Computed values

La2PbZrO6 (space group #148)
functional: SevenNet-0 (machine-learned potential)
remark: without LO-TO splitting
highest zone-center phonon: 608 cm-1

In2Ga3AlN6 (space group P3m1)
functional: PET-OMAD-S (machine-learned potential)
remark: without LO-TO splitting
highest zone-center phonon: 741 cm-1

RuNi (space group P4/mmm)
functional: DFT (r2SCAN)
remark: without LO-TO splitting
highest zone-center phonon: 235 cm-1

hcp Ti, +0.8% biaxial strain in the (0001) plane
functional: DFT-PBE
remark: without LO-TO splitting
highest zone-center phonon: 187 cm-1